* W(110) (clean surface), reaction Hf(MeCp)2Me2 → C14H19Hf* + H* (by C-H scission; Hf(MeCp)2Me2 = dimethylbis(methylcyclopentadienyl)hafnium) at a full inhibitor layer of acetic acid (bound by AcOH → C2H3O2* + ½ H2; 7.4 per nm²), less one molecule per cell,, 10 Pa gas pressure, 1.48 nm² cell: transition-state theory on rev-vdW-DF2//r²SCAN+rVV10 (remark: not checked against measurements; a product has no bond to the surface, and might desorb; assumes that the H is carried off; its electronic state is in doubt; with estimated vibrations) log10 of the net rate per site in s⁻¹, ignoring competing reactions (150 °C) -27.3, log10 of the net rate per site in s⁻¹, ignoring competing reactions (250 °C) -22.7, log10 of the net rate per site in s⁻¹, ignoring competing reactions (350 °C) -19.5
* amorphous SiO2 with 4.1 OH/nm², reaction O-H* + HfCl4 → O-HfCl3* + HCl at a full inhibitor layer of phenylphosphonic acid (bound by PhPO3H2 + OH* → PC6H6O3* + H2O; 3.4 per nm²), less one molecule per cell,, 10 Pa gas pressure, 1.45 nm² cell: transition-state theory on HSE06-D3(BJ)//r²SCAN+rVV10 (remark: not checked against measurements; one patch of a glass that a learned potential made; the slab has a lower form; with estimated vibrations) log10 of the net rate per site in s⁻¹, ignoring competing reactions (150 °C) -6.8, log10 of the net rate per site in s⁻¹, ignoring competing reactions (250 °C) -3.0, log10 of the net rate per site in s⁻¹, ignoring competing reactions (350 °C) -0.4
* amorphous HfO2 with 6.7 OH/nm², reaction [C6H6N]* + Hf(OiPr)4 → OiPr* + [C6H6N]Hf(OiPr)3 (Hf(OiPr)4 = tetraisopropoxohafnium) at a full inhibitor layer of aniline (bound by aniline + OH* → C6H6N* + H2O; 4.2 per nm²), less one molecule per cell,, 10 Pa gas pressure, 1.19 nm² cell: transition-state theory on optB88-vdW//r²SCAN+rVV10 (remark: not checked against measurements; crowded by its periodic images; from a constrained structure, not a true saddle; in the adsorbed product the ligand only bridges to the surface; one patch of a glass that a learned potential made; the separated products may be too high; with estimated vibrations) log10 of the net rate per site in s⁻¹, ignoring competing reactions (150 °C) -0.5, log10 of the net rate per site in s⁻¹, ignoring competing reactions (250 °C) -0.1, log10 of the net rate per site in s⁻¹, ignoring competing reactions (350 °C) -0.9
* bare TiN(100) slab, reaction Mo(CO)6 → Mo(CO)5* + CO* at a full inhibitor layer of acetylacetone (enol) (bound by Hacac → C5H7O2* + ½ H2; 3.4 per nm²), less one molecule per cell,, 10 Pa gas pressure, 1.78 nm² cell: transition-state theory on optB88-vdW//r²SCAN+rVV10 (remark: not checked against measurements; the product can fall back, so it assumes a further step that takes 1 s; the top may be a constrained point on the way into the layer; with estimated vibrations) log10 of the net rate per site in s⁻¹, ignoring competing reactions (150 °C) -13.4, log10 of the net rate per site in s⁻¹, ignoring competing reactions (250 °C) -13.9, log10 of the net rate per site in s⁻¹, ignoring competing reactions (350 °C) -14.2
* Cu(100) (clean surface), reaction [C4H9S]* + Hf(NMe2)4 → NMe2* + [C4H9S]Hf(NMe2)3 (Hf(NMe2)4 = tetrakis(dimethylamido)hafnium) at a full inhibitor layer of butanethiol (bound by BuSH → C4H9S* + ½ H2; 5.9 per nm²), less one molecule per cell,, 10 Pa gas pressure, 1.01 nm² cell: transition-state theory on rev-vdW-DF2//r²SCAN+rVV10 (remark: not checked against measurements; a surface atom is drawn up, over an unknown barrier; an inhibitor lifts off the surface, over an unknown barrier; from a constrained structure, not a true saddle; the final products' energy is unknown; the reference layer relaxed to a lower form; with estimated vibrations) log10 of the net rate per site in s⁻¹, ignoring competing reactions (150 °C) -32.1, log10 of the net rate per site in s⁻¹, ignoring competing reactions (250 °C) -27.0, log10 of the net rate per site in s⁻¹, ignoring competing reactions (350 °C) -23.5
* Ru(0001) (clean surface), reaction [C7H18NSi]* + Ru(EtCp)2 → EtCp* + [C7H18NSi]Ru(EtCp)* (Ru(EtCp)2 = bis(ethylcyclopentadienyl)ruthenium) at a full inhibitor layer of (diethylamino)trimethylsilane (bound by SiMe3(NEt2) → SiC7H18N* + ½ H2; 1.9 per nm²), 10 Pa gas pressure, 1.57 nm² cell: transition-state theory on rev-vdW-DF2//r²SCAN+rVV10 (remark: not checked against measurements; from a constrained structure, not a true saddle; the final products' energy is unknown; with estimated vibrations) log10 of the net rate per site in s⁻¹, ignoring competing reactions (150 °C) -54.8, log10 of the net rate per site in s⁻¹, ignoring competing reactions (250 °C) -44.6, log10 of the net rate per site in s⁻¹, ignoring competing reactions (350 °C) -37.7
* amorphous Al2O3 with 7.2 OH/nm², reaction [C8H17O3P]H* + MoCl5 → [C8H17O3P]MoCl4* + HCl at a full inhibitor layer of octylphosphonic acid (bound by OctPO3H2 → OctPO3H2*; 4.5 per nm²), less one molecule per cell,, 10 Pa gas pressure, 1.11 nm² cell: transition-state theory on r²SCAN+rVV10 (remark: not checked against measurements; a chelated product may be lower; from a constrained structure, not a true saddle; one patch of a glass that a learned potential made; the products lie above the transition state; the reference layer relaxed to a lower form; the separated products may be too high; the slab has a lower form; with estimated vibrations) log10 of the net rate per site in s⁻¹, ignoring competing reactions (250 °C) 4.1, log10 of the net rate per site in s⁻¹, ignoring competing reactions (400 °C) 3.3, log10 of the net rate per site in s⁻¹, ignoring competing reactions (550 °C) 2.3
* a-Si3N4 with an areal density of 4.3 per nm² for NH2 and 4.3 per nm² for NH, reaction APTES → SiC9H23NO3* (in which the surface's N-Si bond parts; APTES = (3-aminopropyl)triethoxysilane), 10 Pa gas pressure, 1.16 nm² cell: transition-state theory on ωB97M-V//r²SCAN+rVV10 (remark: r2SCAN+rVV10 missed its lab check on sticking probabilities; crowded by its periodic images; its edge-sharing tetrahedra may be unusually reactive; one patch of a glass that a learned potential made; other bonds change too; the product can fall back, so it assumes a further step that takes 1 s; the slab has a lower form) log10 of the net rate per site in s⁻¹, ignoring competing reactions (450 °C) -5.7
* Si(100)-(2×1), with one OH and one H on each dimer, and every OH on the same side of the row, reaction O-H* + HfCp(NMe2)3 → O-Hf(NMe2)3* + CpH (HfCp(NMe2)3 = (cyclopentadienyl)tris(dimethylamido)hafnium), 1.18 nm² cell, gas at 10 Pa: transition-state theory on ωB97M-V//r²SCAN+rVV10 (remark: r2SCAN+rVV10 missed its lab check on sticking probabilities; a higher saddle may lie on the way; a lower path may exist; with estimated vibrations) log10 of the net rate per site in s⁻¹, ignoring competing reactions (150 °C) -5.1, log10 of the net rate per site in s⁻¹, ignoring competing reactions (250 °C) -4.7, log10 of the net rate per site in s⁻¹, ignoring competing reactions (350 °C) -4.5, log10 of the net rate per site in s⁻¹, ignoring competing reactions (450 °C) -4.2